[harmonic transition-state theory on r2SCAN+rVV10//rev-vdW-DF2] elementary step CH3CH2OH* → CH2CH2OH* + H* on CH2CHCHCH2-covered Ru(0001) with 2.0 preadsorbed CH2CHCHCH2 per nm², 1.02 nm² cell (remark: the same calculation in rev-vdW-DF2 missed its lab check on clean surfaces' barriers; any barrier to entering the layer is left out): decadic logarithm of the reactive sticking coefficient at 300 °C in the absence of blocking by the layer = -3.7
[DD-RSH-CAM] ferroelectric orthorhombic hafnium oxide, As_O, on the 4a site with 3 Hf + 1 O neighbours at a mean 2.21 Å (remark: a further charge may be stable; this method missed its lab check): highest stable charge state = 7 e
[r2SCAN+rVV10] a single Co adatom on monolayer 1T-HfSe2 (remark: may depend on the cell and k-mesh; functionals disagree on its spin): adatom–Se bond length (shortest) at the lowest-barrier diffusion transition state = 2.26 angstrom, perpendicular height at the transition state for the most favourable hop, referenced to the clean surface's highest atom = 0.81 angstrom, q_Bader at the saddle point of the easiest hop = 0.49 e, absolute Hirshfeld spin moment of the adatom at the saddle point of the easiest hop = 1.93 μB
[r2SCAN+rVV10] WF6 adsorbed on hydroxylated α-Al2O3(0001), with 5.1 terminal OH and 5.1 bridging OH per nm², coverage 0.73 per nm², reacted: WOF6 (with O from the surface, on Al) (remark: not checked against measurements; other products may be lower): reactive chemisorption energy, gas-phase reference (negative = exothermic) = -1.58 eV
[r²SCAN] O_i near the Al2O3/Al0.25Ga0.75N(0001) interface, 3.8 Å into the amorphous Al2O3 from interface 1, the Ga face, (0001), of Al0.25Ga0.75N against Al2O3, bonded to 2 Al + 1 O at charge 0, bonded to 3 Al at charge -2 (remark: one site in one model; the same calculation in HSE06 missed its lab check): thermodynamic charge-state transition energy (0/-2) from the valence band top of Al0.25Ga0.75N = 0.91 eV
[r2SCAN+rVV10] hydroxylated (101) face of α-cristobalite SiO2 with 4.9 OH nm⁻² present as single silanols, band of the bend of OH bonded to Si (mixed with the Si-O stretch of OH bonded to Si; motion of the slab's own bonds; one mode per cell) at the reacting site before the step B-O-H* + Hf(NMe2)4 → B-O-Hf(NMe2)3* + HNMe2 (earlier: BCl3 binds at O-H and loses Cl as HCl, then H2O replaces the grafted group's Cl with OH, releasing HCl (twice)), 1.6 nm² cell: contribution of the assigned motion to the band = 49 %
[RPBE ΔSCF on r2SCAN+rVV10 geometries] Mo(110) with one threefold-site O atom per two top-layer Mo atoms (2×1 periodicity), surface Mo atom (bonded to O and 10 Mo, and to 2 O of the adsorbate; 1.0 Å below the adsorbate-free surface's top heavy atom) beside reacted 2,2,6,6-tetramethyl-3,5-heptanedione (enol) (split into C11H19O2 (on Mo) and H (on O)), coverage 0.55 per nm² (remark: its lab check passed, but had no case like this; other products may be lower): E_B(Mo 3d5/2) (E_F = 0, calibrated to one experimental line) = 228.37 eV, Mo 3d5/2 relative binding energy (substrate line set to zero) = 0.47 eV
[HISS] missing oxygen atom near the interface of o-HfO2(100) on a-SiO2, 1.8 Å into the orthorhombic HfO2 from interface 1, total charge 0, reaction: the O vacancy + H2 → 2 H on its cations (remark: one path at one site in one model; an end point may not be fully relaxed; the path dips below its end; not checked against measurements): energy difference between final and initial states, E_f − E_i = -1.27 eV
[transition-state theory on r2SCAN+rVV10] Ge(111), with one H on each top Ge atom, etch step (*Ge)GeF3 + H2O(g) → *GeH + GeF3(OH)(g) (H2O breaking the last Ge-Ge back bond), 1.25 nm² cell (remark: this method missed its lab check on barriers): base-10 logarithm of the reaction rate in s⁻¹ per unoccupied site, starting from the gaseous reactant at 1 Torr and 25 °C = -26.2, base-10 logarithm of the reaction rate in s⁻¹ per unoccupied site, starting from the gaseous reactant at 1 Torr and 250 °C = -14.0, base-10 logarithm of the reaction rate in s⁻¹ per unoccupied site, starting from the gaseous reactant at 1 Torr and 600 °C = -7.3, log₁₀ of the surface reaction rate constant k (s⁻¹) from the adsorbed state at 25 °C = -22.0, log₁₀ of the surface reaction rate constant k (s⁻¹) from the adsorbed state at 250 °C = -7.4, log₁₀ of the surface reaction rate constant k (s⁻¹) from the adsorbed state at 600 °C = 0.4
[r2SCAN+rVV10] Ho-substituted polar orthorhombic ZrO2 with Ho on 12.5% of cation sites and 3.12% of the O sites vacant to compensate it, stress-free, one quasi-random Zr28Ho4O62 cell (remark: a more distorted form of the stress-free polar phase is lower): effective coordination number of Ho = 6.8, mean bond length around Ho = 2.297 angstrom, effective coordination number of Zr = 6.5, mean bond length around Zr = 2.137 angstrom, effective coordination number of O = 3.3, mean bond length around O = 2.149 angstrom
[PW6B95-D3(BJ)//ωB97X-D3(BJ)] gas-phase protolysis SiH(N(CH3)2)3 + CH3SH → SiH(N(CH3)2)2(SCH3) + HN(CH3)2: heat of reaction ΔH at 298 K = 1.1 kJ/mol
[HSE06] an O vacancy in amorphous In-Hf-Zn oxide (In:Hf:Zn = 3:1:2) (remark: a learned potential made the glass; not checked against measurements): σ(E_m,min) over sites, single vacancy hop, q = +2 = 0.29 eV
[r2SCAN+rVV10] wurtzite AlN(0001) sandwiched between short-circuited Ru(0001) electrodes, 8 cation planes thick, hcp Ru strained to fit the film, abrupt single-domain model, with 1/3 H added for each outermost cation at its top interface, polarized away from the top interface, at the interface that the polarization points away from (remark: not checked against measurements): number of contacts per unit area between film H and electrode Ru atoms = 12.0 per nm², minimum distance between H in the film and Ru in the electrode = 1.74 angstrom, interatomic distance averaged over H(film)···Ru(electrode) contacts = 1.74 angstrom, number of contacts per unit area between film N and electrode Ru atoms = 12.0 per nm², minimum distance between N in the film and Ru in the electrode = 2.21 angstrom, interatomic distance averaged over N(film)···Ru(electrode) contacts = 2.22 angstrom
[r2SCAN+rVV10] shorted capacitor of tetragonal (P42/nmc) Hf0.5Zr0.5O2 (100) between O-ended RuO2(100) electrodes, 8 cation planes thick, ordered alloy, clamped to the polar phase's lattice, pseudocubic indices, fourfold axis in the plane along the polar phase's long axis, rutile RuO2 strained to fit the film, abrupt single-domain model, at the wider of its two interfaces (remark: not checked against measurements; an electrode reconstructed; the film reconstructed here): number of contacts per unit area between film O and electrode Ru atoms = 7.6 per nm², minimum distance between O in the film and Ru in the electrode = 1.94 angstrom, interatomic distance averaged over O(film)···Ru(electrode) contacts = 1.98 angstrom, number of contacts per unit area between film Zr and electrode O atoms = 3.8 per nm², minimum distance between Zr in the film and O in the electrode = 2.04 angstrom, interatomic distance averaged over Zr(film)···O(electrode) contacts = 2.13 angstrom
[HSE06 on r2SCAN geometries] amorphous mixed oxide of indium, gallium and zinc in the atomic proportions 2:1:2, Ga atom (bonded to 4 O; 3.85 Å from the defect) at an O vacancy (charge +2; the missing O was bonded to 2 In, 1 Ga and 1 Zn; nearest metals Zn at 2.0 Å, Ga at 2.5 Å, In at 2.6 Å, In at 2.7 Å and Ga at 2.8 Å) (remark: such values missed their lab check; a learned potential made the glass): ⁷¹Ga quadrupole coupling C_Q (eQV_zz/h) = 19.5 MHz
[HSE06 on r2SCAN geometries] amorphous mixed oxide of indium, gallium and zinc in the atomic proportions 4:1:1, O atom (bonded to 3 In and 1 Ga at 1.89 to 2.34 Å), defect-free, quenched sample 6 (remark: such values missed their lab check; a learned potential made the glass): ¹⁷O QCC (C_Q) = -2.42 MHz
[HSE06] beta-gallium oxide, Rh_Ga, charge +2, spin 1, on the Ga site with 6 O at a mean 2.00 Å, about Cs symmetry, nucleus: Ga with 4 O at 1.81 to 1.91 Å, 3.41 Å from the atom with the most spin, mean of 2 alike: ⁶⁹Ga nuclear quadrupole coupling eQV_zz/h = 28.4 MHz, asymmetry parameter η = 0.10, Voronoi atomic spin population ρ = -0.001 electrons, s-projected spin magnetization within the atom's PAW sphere = -0.002 electrons, integrated p spin density inside the atomic PAW sphere = -0.002 electrons, d-orbital spin population in the atom's PAW sphere = 0.003 electrons
[RPBE at r2SCAN's lattice] cubic Sc2O3 (Ia-3), Al on Sc's site next to interstitial H, charge +1, C1 symmetry, local vibrational mode: the 3rd highest of 3, a bend or wag of H across its bond to O: ν_harm = 869 cm-1
[r²SCAN] monoclinic ZrO2 (P21/c), Ga on Zr's site, net spin 2 μB at charge +1 and 1 μB at charge 0, in a metastable form at charge +1 (remark: the same atoms are lower as another defect; one charge would lose its carrier to a band; such energies were too low in their lab check): E_em for electron capture at q = +1 (vertical, if radiative) = 3.48 eV
[HSE06 on r2SCAN+rVV10 geometries] Si-doped, O-deficient polar orthorhombic Pca2_1 Hf0.5Zr0.5O2 with Si on 6.25% of cation sites and uncompensated vacancies on 1.56% of O sites, stress-free, one quasi-random Hf15Zr15Si2O63 cell, uniform polarization reversal with oxygen crossing the cation planes, through Pbcm (remark: not checked against measurements): polarization reversal barrier = 213.1 meV per formula unit
[HSE06 on r2SCAN geometries] amorphous In-Ga-O with In:Ga = 1:2, O atom (bonded to 2 In and 2 Ga at 2.06 to 2.23 Å), defect-free, quenched sample 5 (remark: such values missed their lab check; a learned potential made the glass): ¹⁷O QCC (C_Q) = 2.54 MHz
[r²SCAN] B4 zinc oxide, V_O-In_Zn associate, net spin 1 μB at charge +2 and 0 μB at charge +1 (remark: one charge is never the lowest (negative U); the pair isn't bound at some charges; one charge would lose its carrier to a band; from an extrapolated curve; such values missed their lab check): reorganization energy in charge state +2, from the optimized geometry of charge state +1 = 0.58 eV, electron–phonon coupling strength (Huang–Rhys factor) in charge state +2, from the geometry of charge state +1 = 33
[PBEsol on HSE06 geometries] zinc blende silicon carbide, Cu_Si, 3C polytype, charge +1, spin 1, about C3v symmetry, nucleus: Cu with 4 C at 2.00 to 2.03 Å, part of the defect and with the most spin (remark: transition-metal guests' couplings missed their lab check; the orbital term is left out, and may be large): anisotropic part (A∥ − A_iso)/2 of the ⁶³Cu hyperfine interaction = -45.7 MHz
[r2SCAN ΔSCF on r2SCAN+rVV10 geometries] a-Si3N4 surface at coverages of 4.3 nm⁻² for NH2 and 4.3 nm⁻² for NH, C atom (in C11H20O2; bonded to 4 C; C-C 1.53 to 1.57 Å) of reacted 2,2,6,6-tetramethyl-3,5-heptanedione (enol) (inserted into a surface Si-N bond), coverage 0.43 per nm² (remark: its lab check passed, but had no case like this; one small patch, and a learned potential made the glass; the surface is metastable, as it has a lower form; other products may be lower): BE(C 1s) relative to E_vac of the surface prior to adsorption (single-line experimental calibration) = 289.02 eV